## ordered GeTe0.5Se0.5 in R-3m, rhombohedral
r2SCAN+rVV10 results
volume: 24.0 Å³ per atom

## RhLaS3 in Pnma, orthorhombic
hybrid DFT (HSE06) results
calculated band gap: 1.27 eV

## MnMg2F6 in P42/mnm, tetragonal, temperature: 300
Boltzmann equation in r2SCAN results
mean width of the phonons, as a share of their frequency, in r2SCAN at 300 K: 1.8 %
share of the lattice thermal conductivity that is tunnelling between modes at 300 K by the Boltzmann equation in r2SCAN: 7.74 %

## InSmS3 in Pnma, orthorhombic, temperature: 300
Boltzmann equation in the hybrid HSE06 results
mean lattice thermal conductivity in HSE06 at 300 K: 1.05 W/(m K)
lattice thermal conductivity in its worst direction at 300 K by the Boltzmann equation in HSE06: 0.89 W/(m K)
ratio of the best direction's lattice thermal conductivity to the worst's at 300 K by the Boltzmann equation in HSE06: 1.47
mean width of the phonons, as a share of their frequency, at 300 K by the Boltzmann equation in HSE06: 4.73 %
share of the lattice thermal conductivity that is tunnelling between modes at 300 K by the Boltzmann equation in HSE06: 28.32 %

## ε-trinickel nitride
DFT (r2SCAN) results
spin polarisation of the current, negative for the minority spin: 0.00 %
lowest plasma frequency of any direction: 2.56 eV
highest plasma frequency of any direction: 3.81 eV
resistivity times mean free path: 14.7 10⁻¹⁶ Ω m²
resistivity times mean free path, along the best axis: 9.6 10⁻¹⁶ Ω m²
resistivity times mean free path, along the worst axis: 20.0 10⁻¹⁶ Ω m²

## Ti3NiAl2N in Fd-3m, (311) surface, no spin
DFT (r2SCAN) results
surface energy: 2.44 J/m²

## SnInCuS4 in Imma, orthorhombic
DD-r2SCANH with spin-orbit coupling results
excess of the least direct gap over the band gap by DD-r2SCANH: 0.15 eV

## perovskite calcium ferrate(IV) in Pnma, orthorhombic
DFT (r2SCAN) results
bulk modulus: 162 GPa

## Ir4MgBa2Ge4 in Cmcm, orthorhombic, gap: HSE06, wavelength: 193, period: 100, width: 30, height: 150
Meep, on r2SCAN+rVV10 results
wire-grid extinction ratio at 193 nm: 23.6 dB
wire-grid transmittance at 193 nm: 28 %

## VSiO3 in C2/c, monoclinic
DFT (r2SCAN) results
net moment: 0.00 μB per atom

## thallium tetrafluoroaluminate in P4/mmm, tetragonal
DD-RSH-CAM with spin-orbit coupling results
calculated band gap: 6.99 eV

## strontium samarium oxide in Fd-3m, cubic, (100) face
DFT (r2SCAN) results
surface energy: 1.03 J/m²

## YGe2 in Cmmm, orthorhombic
r2SCAN, from the optical spectrum results
plasma energy of the free electrons: 3.67 eV

## Ga4CaO7 in C2/c, monoclinic, temperature: 300, mass of: Ca, mass: 87.6
Boltzmann equation in r2SCAN, with Ca's mass set to 87.6 results
mean lattice thermal conductivity at 300 K by the Boltzmann equation in r2SCAN, with one element's mass changed: 6.41 W/(m K)
lattice thermal conductivity in its best direction at 300 K by the Boltzmann equation in r2SCAN, with one element's mass changed: 8.35 W/(m K)
lattice thermal conductivity in its worst direction at 300 K by the Boltzmann equation in r2SCAN, with one element's mass changed: 5.35 W/(m K)
ratio of the best direction's lattice thermal conductivity to the worst's at 300 K by the Boltzmann equation in r2SCAN, with one element's mass changed: 1.56
mean lattice thermal conductivity with one isotope of each element at 300 K by the Boltzmann equation in r2SCAN, with one element's mass changed: 6.45 W/(m K)
mean width of the phonons, as a share of their frequency, at 300 K by the Boltzmann equation in r2SCAN, with one element's mass changed: 1.30 %

## InNaK2P2 in Ibam, orthorhombic
hybrid DFT (HSE06) results
remark: without LO-TO splitting
top optical phonon: 273 cm⁻¹

## strontium dioxide in I4/mmm, tetragonal
DFT (r2SCAN) results
calculated least direct gap: 3.48 eV